- monoclinic HfSnGeSiO8 [C2]: DFT (PBEsol) energy of mixing ΔE_mix (reference states: Sn2GeSiO8 and Hf2GeSiO8, both in space group I-4) -7.187 meV per atom
- Al2NP [R-3m], neutral N vacancy, 28-atom cell: DFT (PBE) electronic density of states near the Fermi level (within about 0.4 eV) 0.320 states/eV per atom
- Ge3Si [P3m1], (11-20) surface, 9.9 Å film, hydrogen-capped: DFT-LDA (remark: doubtful: it includes the strain energy of another functional's geometry) E_surf with the bulk solid and H2 molecules as reference states 0.139 J/m²
- HfCoSi, (110) film, about 8 Å thick (on the ordered crystal's own axes): DFT (PBEsol) electronic density of states near the Fermi level (within about 0.2 eV) 0.768 states/eV per atom, maximum atom-resolved spin moment 0.000 Bohr magnetons
- MoP [P3m1], neutral Mo vacancy, 36-atom cell: DFT (PBE) electronic density of states near the Fermi level (within about 0.4 eV) 0.417 states/eV per atom
- CuZnSe2 [R3m]: DFT (PBE) compression modulus 55 GPa
- tetragonal HfTiZr2O8 [P-42m], neutral V_O (4-fold site), 24-atom cell, chemical potentials of the pure elements: DFT (PBE) defect formation enthalpy ΔHf 5.6 eV
- triclinic Sn2GeSiO8 [P-1]: r²SCAN+D3(BJ) electron effective mass 0.27 m0
- hexagonal Cr2SbTe [P-6m2], (11-20) slab, 6.0-Å-thick slab: DFT (PBEsol) magnetic moment 1.6 μB per atom
- orthorhombic SnPtSe4 [Imma], (110) slab, 5.4-Å-thick slab: DFT (PBE) electron affinity (EA) 5.1 eV
- chalcopyrite AgInS2, (110) slab, 4.2-Å-thick slab: DFT (r2SCAN) valence band maximum below the vacuum level 6.3 eV
- trigonal Li2InGa2As [P3m1], Ge_Ga (next to 1 As, 3 In and 3 Li), sublattice concentration 1/12: DFT (PBEsol) length of lattice vector a 4.409 angstrom, lattice parameter c 6.821 angstrom, mean dopant-site bond length (CN = 7) 2.726 angstrom, change in average atomic volume 0.100 %